DFT results

compound; space group; functional; heat of formation [eV atom⁻¹]
Cs2Pd3S4; Fmmm; optB88-vdW; -0.89
Sn2Tl3CsCl12; P-4m2, No. 115; PBEsol; -1.20